DFT results

compound, space group, case, theory, remark, result
K2Li2HfS4, C2/m, -, GGA-PBEsol, -, bulk elastic modulus 40 GPa
InGaAl2BAs5, Cm, -, PET-OMAD-S (machine-learned potential), -, lowest zone-center optical phonon frequency (negative if imaginary) 47.34 cm-1
monoclinic Sn₂CuSb₃, #8, -, GGA-PBEsol, -, V/N 31.0 Å³ per atom
monoclinic C₂H₁₂In₂N₂, #14, -, r2SCAN+D3(BJ), -, V/N 10.7 Å³ per atom
tetragonal BaMn₂PBi, #107, -, MACE-MPA-0 (machine-learned potential), not the ground state, polycrystalline shear modulus in the Voigt-Reuss-Hill approximation 30.34 GPa; VRH Young's modulus 76.50 GPa; elastic constant C11 72.95 GPa; elastic constant C12 30.45 GPa; elastic constant C13 47.58 GPa; elastic constant C33 99.13 GPa
Co3PtNi2, P2/m, +2.25% uniaxial strain along [010], LDA, -, mean density of states in a window of roughly ±0.2 eV centred on E_F 1.268 states/eV per atom; spin polarization near E_F -70.78 %; maximum local spin moment 1.674 μ_B
rhombohedral ordered GeS₀.₅Te₀.₅, #160, -0.75% (0001) biaxial strain, GGA-PBEsol, without LO-TO splitting, highest Γ-point phonon frequency 212 cm-1
orthorhombic Ga₈AuAg, #21, -, GGA-PBEsol, -, calculated energy gap 0.00 eV